WC gives MgPb4Se5 in C2/m a CBM effective mass of 0.19 m0.

PBEsol gives MgHgZnS3 in Imm2 a CBM effective mass of 0.14 m0.

LDA predicts that Ba2Mg4SbAsBi2 in Cm (remark: doubtful) has a CBM effective mass of 0.07 m0.

LDA predicts that a two-dimensional structure of indium monotelluride in R-3m (thickness of 2 layers) has a CBM effective mass of 0.12 m0.